Computed values

Within PBE+D3, Bi4ZnCdS8 in I-4 is found to have a mean electron mass of 0.36 electron masses.
BaPbSSe in R3m was studied in HSE06@PBE, where its computed widest gap near the Fermi level equals 2.387 eV and its computed gap between filled and empty levels equals 2.387 eV.
A (1 1 0)-oriented surface of niobium phosphide (NbP) in I4₁md, No. 109 (d_slab = 5.9 Å) was studied in DFT-LDA, where its work function equals 4.24 eV.
Within DFT (r2SCAN), Ti substituting for Pt (next to 6 Se) in PtSSe in P3m1 (1 in 8) (remark: doubtful: it includes the strain energy of another functional's geometry) is found to have a substitution energy of -2.16 eV.
Within DFT (PBEsol), the (010) surface of Li2Ga2Se3S in Cm (3.9 Å film) is found to have a computed smallest direct gap of 2.801 eV.
S substituting for P (site 2 of 2) in Zn2Sn2P3As in C2 (under -1% of biaxial strain in the (010) plane ({100} on the underlying tetragonal axes), 16.7% S) was studied in DFT (PBEsol), where its lattice constant a equals 12.60 Å, its lattice constant b equals 5.799 Å, its lattice constant c equals 5.624 Å, its mean distance from the doped site to its 4 nearest neighbours equals 2.501 Å and its change in volume per atom equals 1.181 %.
Within DFT (PBEsol), KSbSe₂(0 0 1) surface in P2/c, No. 13 (d_slab = 6.3 Å) (remark: doubtful: it includes the strain energy of another functional's geometry) is found to have a surface energy of 0.17 J/m².
Within DFT-LDA, a sheet of α-SnO in P4/nmm (3 layers) is found to have an electron affinity of 4.07 eV. Experimentally, SnO (P4/nmm) has an electron affinity of 3.8 eV (printed film about 4 nm thick, UPS).
Within DFT (PBE), the (11-20) surface of In3GaAlSb5 in R3m (6.8 Å film) is found to have an electron affinity of 4.45 eV.
Within PW91, a (0 0 1)-oriented surface of silicon (Si) (16.3 Å film with H-terminated surfaces) is found to have an ionization potential of 4.92 eV.
AlMn₂Sb(0 0 1) surface in P2₁, No. 4 (d_slab = 14.8 Å) was studied in revPBE, where its work function equals 3.82 eV.
Within DFT (PBEsol), the neutral arsenic vacancy (V(As)) (site 2 of 5) in ordered Ga₀.₈Al₀.₂As in R3m, No. 160 (30-site supercell) is found to have a mean outward shift of the defect site's first shell of neighbours of -0.220 Å and a largest shift of a host atom of 0.746 Å.
Within DFT (PBEsol), a substitutional scandium impurity at the niobium site (Sc(Nb)) in a sheet of WNbS₄ (1 of 6 replaced) is found to have a substitution energy of 0.42 eV.
MoB in I41/amd was studied in DFT (r2SCAN), where its density of states within about 0.4 eV of the Fermi level equals 0.339 states/eV per atom.
Si₂CGe(101̄0) surface in P6₃mc, No. 186 (d_slab = 8.8 Å) was studied in PBE+D3(BJ), where its work function equals 5.22 eV.
A sheet of germanium arsenide (GeAs) was studied in MACE-MPA-0+D3(BJ) (machine-learned potential), where its energy of formation equals 0.10 eV per atom.
Within DFT (r2SCAN), a substitutional carbon impurity at the nitrogen site (C(N)) (site 1 of 8) in ordered Si₀.₅Ge₂.₅N₄ in Pm, No. 6 (1 of 16 replaced) is found to have a net spin moment of the cell of 1 μB and a largest spin moment on one atom of 0.413 μB.
Se substituting for As in Ga3AsSb2 in I-4m2 (11.1% Se) was studied in DFT (PBE), where its computed gap between filled and empty levels equals 0.000 eV.
Within DFT (r2SCAN), Al₂RhRu(1 1 0) surface in P4/mmm, No. 123 (d_slab = 6.3 Å) is found to have a work function of 4.74 eV.
Within DFT-LDA, C14 Laves phase Fe₂Ti(101̄0) surface in P6₃/mmc, No. 194 (d_slab = 4.0 Å) is found to have a spin polarisation near the Fermi level of -28.00 % and a largest spin moment on one atom of 1.914 μB.
Within DFT (PBEsol), GaAlAsSb in R3m is found to have a lowest optical phonon at the zone centre (negative if imaginary) of 48.06 cm⁻¹.
Within DFT (PBEsol), iron (Fe) in Fm3̄m, No. 225 (remark: doubtful) is found to have a density of states within about 0.4 eV of the Fermi level of 1.612 states/eV per atom.
A sheet of antimony selenide (Sb₂Se₃) in Pnma, No. 62 (2L) was studied in DFT-LDA, where its electron affinity equals 4.34 eV. Measurements on Sb2Se3 (Pnma) find an electron affinity of 4.15 eV.
Within DFT (PBEsol), a substitutional nitrogen impurity at the oxygen site (N(O)) (5-fold site) in FeCuBaYO₅ in P4mm, No. 99 (20% N doping) is found to have a density of states within about 0.4 eV of the Fermi level of 0.304 states/eV per atom, a spin polarisation near the Fermi level of 15.52 %, a net spin moment of the cell of 3.142 μB and a largest spin moment on one atom of 2.155 μB.